First-principles data

According to DFT-r2SCAN, N at the (11-22)[1-100] symmetric tilt grain boundary in hcp Ru (most stable interstitial site, one solute atom per 0.95 nm²) (remark: this method missed its lab check) has a segregation energy with respect to the interstitial solute in bulk Ru (negative if bound) of -0.66 eV.